Calculated properties

Task: estimate the HSE result for MnV2O4 in No. 14.
Answer: theoretical least direct gap 2.71 eV

Q: What does HSE give for Li2NpO3 in No. 65?
A: The theoretical least direct gap is 3.10 eV.

Task: estimate the r²SCAN result for RbGa(HPO3)2 in No. 186.
Answer: theoretical least direct gap 5.32 eV

Task: estimate the HSE result for Mn(H2PO2)2 in No. 148.
Answer: theoretical least direct gap 5.21 eV

Q: What does HSE give for Rb3Mg2CdF9 in No. 164?
A: The theoretical least direct gap is 7.76 eV and the theoretical band gap with spin-orbit coupling is 7.67 eV.

Q: What does HSE give for Sr2GaUO6 in P21/c?
A: The theoretical least direct gap is 4.02 eV.

Task: estimate the HSE result for Sr2MnTaO6 in I4/mmm.
Answer: theoretical least direct gap 2.85 eV and theoretical band gap with spin-orbit coupling 2.46 eV

Q: What does HSE give for Ba3NiNb2O9 in No. 164?
A: The theoretical least direct gap is 4.54 eV.